DFT results

compound, case, theory, remark, "energy of removal at the most favourable site found, using surface ligands where any are needed [eV]"
"Si(110):H, one H on each top Si atom, after substituting F for 4.8 H per nm²", "removal of one surface atom as SiF2(g), 1.25 nm² cell", HSE06//r2SCAN+rVV10, not checked against measurements; an upper bound, 4.27
initially unpassivated copper (111) surface with nitrogen adsorbed to an areal density of 18.2 atoms/nm², "removal of one surface atom as Cu(g), 0.66 nm² cell", rev-vdW-DF2//r2SCAN+rVV10, "not checked against measurements; a rebuilt layer, which a real surface needn't reach; an upper bound", 3.35
5.7 HCl/nm² adsorbed on hydroxylated monoclinic HfO2(001) with an initial bridging-OH coverage of 7.6 nm⁻², "removal of one surface atom as HfCl4(g), 1.05 nm² cell", rev-vdW-DF2//r2SCAN+rVV10, "not checked against measurements; a rebuilt layer, which a real surface needn't reach; an upper bound", 3.06